DFT results

Task: estimate the r²SCAN+rVV10 result for one CH4 molecule in hydrogenated amorphous silicon carbonitride (SiCN:H) with 21% H (modelled as Si46N32C26H28) (at one cell's bottleneck, in a ring of 8 Si, 4 C and 4 N atoms, centred 1.51 Å from the nearest atom of the undisturbed glass, closest contact H to H 1.81 Å, at the transition state) (remark: the glass is a bond-switching model; for the intact gas, which may also react with the glass).
Answer: harmonic wavenumber of the guest with the glass held still (7th highest mode) 1360 cm-1, harmonic wavenumber of the guest with the glass held still (8th highest mode) 1340 cm-1, harmonic wavenumber of the guest with the glass held still (9th highest mode) 1280 cm-1, harmonic wavenumber of the guest with the glass held still (10th highest mode) 650 cm-1, harmonic wavenumber of the guest with the glass held still (11th highest mode) 520 cm-1 and harmonic wavenumber of the guest with the glass held still (12th highest mode) 390 cm-1

Task: estimate the r²SCAN+rVV10 result for one CO2 molecule in OH-containing amorphous SiO2 (OH/Si molar ratio 1/6, cell composition Si36O75H6) (lowest-energy interstitial site of one cell, centre 2.85 Å from the nearest pristine host atom, shortest contact with the host O···H 1.96 Å, static configuration) (remark: the glass is a bond-switching model).
Answer: harmonic wavenumber of the guest with the glass held still (highest mode) 2420 cm-1, harmonic wavenumber of the guest with the glass held still (2nd highest mode) 1360 cm-1, harmonic wavenumber of the guest with the glass held still (3rd highest mode) 630 cm-1, harmonic wavenumber of the guest with the glass held still (4th highest mode) 620 cm-1, harmonic wavenumber of the guest with the glass held still (5th highest mode) 150 cm-1 and harmonic wavenumber of the guest with the glass held still (6th highest mode) 110 cm-1